Q: What does optB88-vdW//rev-vdW-DF2 give for the dissociation of RuO(chd)* into RuO* and chd* on Ru(10-11) (chd: 1,3-cyclohexadiene) (remark: the same calculation in rev-vdW-DF2 missed its lab check; the path may rise further; only an estimate, as no saddle converged)?
A: The transition-state energy relative to the adsorbed reactant is 1.00 eV.